Computed values

When a Cd_Al center (site 1 of 2) in RuNiCu2Al4 (Amm2) (1/16 substitution) is calculated with GGA-PBEsol, the average DOS within approximately ±0.4 eV of the Fermi level is 0.320 states/eV per atom. We ran r2SCAN meta-GGA on a neutral Nb vacancy in NbMoN2 (P-6m2) (36-atom cell, from the pure elements) and found that its energy of formation is 1.05 eV.